DFT results

When Ga substituting for Zn (site 3 of 4) in MgZn2O3 (Amm2) (1 in 8) is calculated with r2SCAN+rVV10, the lattice constant a is 4.338 Å, the lattice constant b is 3.458 Å, the lattice constant c is 17.97 Å, the mean distance from the doped site to its 5 nearest neighbours is 1.973 Å and the change in volume per atom is 1.175 %. We ran HSE06 on N incorporated on the O sublattice (site 1 of 2) in LuLa3O6 (R-3) (1/24 substitution) and found that its lattice constant a is 10.08 Å, its lattice constant c is 11.74 Å, its mean distance from the doped site to its 4 nearest neighbours is 2.462 Å and its change in volume per atom is 0.427 %.